DFT results

Calculations on Mo3GaSi5 (space group Fdd2) with r2SCAN meta-GGA yield a bulk elastic modulus of 201 GPa.